RPBE run on Ge-centred dangling bond with Si₂Ge back-bonds near the SiO2/Si0.5Ge0.5(001) interface with Si0.5Ge0.5 at its own relaxed lattice constant, 0.5 Å into the Si0.5Ge0.5 from interface 2, total charge 0, reaction: Ge-H + H2O → Ge-OH + H2 (remark: one path at one site in one model; the products have a lower arrangement; not checked against measurements) finished: EFS relative to isolated neutral passivated site + H2O(g) = 1.41 eV